crystal; space group; case; method; remark; result
low-density SiO2 glass; -; one H2O molecule, most favorable site in one cell, center to nearest glass atom 2.82 Å before insertion, shortest contact after insertion 2.32 Å for H–O, no thermal motion; r²SCAN+rVV10; the glass is a bond-switching model; "ω_harm of the guest (highest mode, fixed host) 3860 cm-1; 2nd largest harmonic wavenumber of the guest species with the host immobilized 3750 cm-1; 3rd highest harmonic eigenfrequency of the guest with the glass immobilised 1590 cm-1; 4th highest harmonic vibrational wavenumber of the guest in the rigid glass 370 cm-1; 5th highest harmonic vibrational wavenumber of the guest in the rigid glass 270 cm-1; 6th highest harmonic vibrational wavenumber of the guest in the rigid glass 240 cm-1"
the gas-phase dissociative ionization e⁻ + SiF2(NHtBu) → SiF2 + NHtBu⁺ (rearranged) + 2 e⁻; -; -; r²SCAN-D4//ωB97X-D3(BJ); not checked against measurements; thermodynamic threshold (T = 0 K) 7.52 eV
homogeneous gas reaction Al(CH3)2Cl + H → Al(CH2)(CH3)Cl + H2 (abstraction by H); -; -; PBE0-D3(BJ)//ωB97X-D3(BJ); the same calculation in ωB97M-V missed its lab check on activation energies; 298 K activation enthalpy for the doublet channel measured from the separated-reactant asymptote 19.2 kJ/mol
Ge-I; -; interstitial ruthenium atom, ground-state configuration along the migration path; DFT-r2SCAN; this method missed its lab check; isotropic elastic dipole in charge state 0 (positive for lattice expansion) 3.8 eV
the gas-phase dissociative ionization e⁻ + HfCl3(NH2) → HfCl3⁺ + NH2 + 2 e⁻; -; -; PBE0-D3(BJ)//ωB97X-D3(BJ); not checked against measurements; thermodynamic threshold (T = 0 K) 12.30 eV
Ca-V co-doped wurtzite AlN with 4.17% Ca and 2.08% V on the cation sites; -; 0 GPa, Al45Ca2VN48 quasirandom supercell, single configuration; DFT-PBEsol; -; "ε_11^S (static, ⊥ c) 8.94; ε_33^S (static) 10.76"
diamond cubic Si; -; substitutional gallium dopant, q = -1, n_def = 1 × 10²⁰ cm⁻³, no scattering by free carriers; HSE06 (partly with r²SCAN force constants) + T-matrix and Boltzmann transport; the same calculation in r2SCAN missed its lab check on dopants that give free carriers; "κ_lat(200 K) 156 W m-1 K-1; κ_lat(400 K) 77.3 W m-1 K-1; κ_lat(600 K) 52.5 W m-1 K-1"
O at the Σ7 symmetric tilt GB with (321) boundary plane and [-111] rotation axis in fcc Ir; -; A = 0.83 nm² per solute; DFT-r2SCAN; not checked against measurements; ΔE_seg,FS from substitutional bulk Ir, solute in as-cleaved position, negative if bound -3.31 eV
dissociation of CFI into CI and F in the gas phase; -; -; B2GP-PLYP-D3(BJ)//ωB97X-D3(BJ); not checked against measurements; dissociation energy at 0 K 4.84 eV
NiSi; Pnma; MnP-type, b < a < c, (100)[010] shear, all other stress components relaxed; DFT-r2SCAN; -; "smallest nickel–silicon separation at maximum stress between atoms that were neighbours at zero strain 2.26 angstrom; max. Ni-Si interatomic distance at max. stress (zero-strain neighbor list) 2.58 angstrom; shortest Ni–Ni bond length at peak stress among bonds present in the unstrained crystal 2.66 angstrom; maximum Ni-Ni distance at maximum stress among pairs that are neighbors at zero strain 2.72 angstrom; shortest Si–Si bond length at peak stress among bonds present in the unstrained crystal 2.53 angstrom; maximum Si-Si distance at maximum stress among pairs that are neighbors at zero strain 2.72 angstrom"
atomic O adsorbed on Si-terminated CoSi2(111) precovered with 3.6 CO per nm²; -; 1.12 nm² cell; r²SCAN+rVV10//rev-vdW-DF2; the same calculation in rev-vdW-DF2 missed its lab check on clean surfaces; "reaction energy of formation from gaseous H2O and gaseous H2 -0.20 eV; shift in adsorption energy vs. the clean surface (positive if weaker) -0.07 eV"
hexafluorobutadiene adsorbed on bare W(110); -; adsorbed as the whole molecule, 0.88 per square nanometre; r²SCAN+rVV10; "this method missed its lab check; at best metastable, as a reacted form is lower in r2SCAN+rVV10"; adsorption energy (negative if bound) -3.18 eV
ZrO2:(Gd,F) in the polar Pca2₁ phase, 6.25% cation-site Gd and 3.12% anion-site F; -; 0 GPa, Zr30Gd2O62F2 quasirandom supercell, single configuration; r²SCAN+rVV10; -; "ε_r^S (static, mean) 24.7; long-axis (a) static dielectric constant, strain-clamped 20.8; ε_b at fixed strain (static) 26.3; ε_cc(0) at fixed strain, c being the polar axis 27.0"
gas-phase ion-pair process e⁻ + YO(OH) → YO⁺ + OH⁻ + e⁻; -; -; CCSD(T)//ωB97X-D3(BJ); not checked against measurements; thermodynamic threshold (T = 0 K) 8.89 eV
one iridium atom on an unsupported 1H-WSe2 monolayer with two neighbouring selenium vacancies on the upper side; -; adsorption from the upper side, 79 sheet atoms per supercell; r²SCAN+rVV10; -; "HOMO level, with the atom-side vacuum level as zero -4.93 eV; ε_LUMO relative to E_vac on the atom's side -4.25 eV"
clean Mo(110) surface; -; inhibitor layer of 1,3-diisopropylimidazol-2-ylidene (bound by IiPr → C9H15N2* + ½ H2), 1.54 nm² supercell, coverage of 0.7 molecules/nm²; r²SCAN+rVV10; -; "average length of the C–Mo bonds anchoring the molecules to the surface 2.37 angstrom; average length of the N–Mo bonds anchoring the molecules to the surface 2.12 angstrom; mean Bader (QTAIM) charge of a molecule's largest adsorbed fragment -1.59 e; change in the surface-normal dipole moment per cell compared with the uninhibited surface, positive if its positive end is on the vacuum side 0.95 e Å"
free-standing ZrO2 slab (parent phase: monoclinic P21/c, orientation: (010), cation layers: 8); -; nothing adsorbed on either face; r²SCAN+rVV10; not checked against measurements; "in-plane cation–anion polar displacement magnitude δ_∥ at the film center 0.026 angstrom; out-of-plane polar displacement of cations relative to anions at the film centre (magnitude) 0.000 angstrom"
gaseous Sn(tBu)(NMe2)2; -; name: (tert-butyl)bis(dimethylamido)tin; ωB97X-D3(BJ); -; "Hirshfeld partial charge on tin 0.39 e; tBu group charge (Hirshfeld) -0.05 e; lowest Hirshfeld group charge among the N(CH3)2 ligands -0.18 e; most positive Hirshfeld partial charge on a single N(CH3)2 ligand -0.16 e; spin population (Hirshfeld) of the tin atom 0.51; Hirshfeld spin population on the tert-butyl ligand 0.21"
gas-phase dissociative ionization e⁻ + MoCpH(CO)2 → MoH(CO)2⁺ + Cp + 2 e⁻; -; -; ωB97M-V//ωB97X-D3(BJ); "not checked against measurements; a ground state's spin is unsure"; thermodynamic threshold (T = 0 K) 11.63 eV
gaseous SiH3Cl⁺; -; doublet, cation of: chlorosilane; ωB97X-D3(BJ); -; "Hirshfeld partial charge on silicon 0.59 e; minimum Hirshfeld atomic charge q(H) 0.02 e; most positive Hirshfeld charge on a single H atom 0.11 e; Hirshfeld partial charge on chlorine 0.26 e; spin population (Hirshfeld) of the silicon atom 0.17; lowest Hirshfeld spin population on a single H atom 0.02"
gaseous Al(OAc); -; name: (acetato)aluminium; ωB97X-D3(BJ); -; "energy of zero-point vibrations 1.392 eV; min. harmonic vib. freq. 42 cm-1; highest vibrational frequency in the harmonic approximation 3199 cm-1"
gas-phase ion-pair process e⁻ + Ge(NH2)3 → Ge(NH2)2⁺ + NH2⁻ + e⁻; -; -; B2GP-PLYP-D3(BJ)//ωB97X-D3(BJ); not checked against measurements; thermodynamic threshold (T = 0 K) 9.44 eV
reaction Me-amd* → CH3NC(CH3)NCH2* + H* on Ru(10-15); -; Me-amd: N,N'-dimethylacetamidinate; harmonic transition-state theory on optB88-vdW//rev-vdW-DF2; the same calculation in rev-vdW-DF2 missed its lab check on barriers; "log10(k_f/s⁻¹) at 200 °C 6.3; log10(k_f/s⁻¹) at 300 °C 7.5; log10(k_f/s⁻¹) at 400 °C 8.3; log10 k_b (s⁻¹ per site, unit coverages) at 300 °C 5.5"
intermediate in the aqueous cleavage of the Si-Si bond of SiH2(OH)-SiH2PH2 (a cluster model of phosphorus-doped silicon) by water; -; "3 further explicit waters, in pure water, direct path with no adduct; at this point: with the bond broken and a new group on the center"; ωB97M-V/SMD//B3LYP-D4; -; "IAO net charge q(Si) of the central atom 1.37 e; leaving Si atom charge (IAO) -0.17 e"